harmonic transition-state theory on r2SCAN+rVV10//rev-vdW-DF2 gives the reaction CH3C(O)CHCHCHC* → CH3C(O)CHCCHC* + H* on Ru(0001) (remark: the same calculation in rev-vdW-DF2 missed its lab check on barriers) a log10 of the forward rate constant in s⁻¹ at 200 °C of 11.5, a log10 of the forward rate constant in s⁻¹ at 300 °C of 11.8, a log10 of the forward rate constant in s⁻¹ at 400 °C of 12.1 and a log10(k_rev/s⁻¹) at 300 °C, per site at unit coverages of 7.7.